DFT results

We ran r²SCAN with HSE06 band edges on interstitial Co in Si2CN4 (silicon carbodiimide nitride) (space group Aea2) (remark: a lower state may be missing; the carriers may be the host's own; a charge may not be stable) and found that its minimum stable charge state is -3 e.

When interstitial Mo in rhombohedral barium titanate is calculated with hybrid DFT (HSE06) (remark: a lower state may be missing; a further charge may be stable; this method missed its lab check), the minimum stable charge state is -1 e.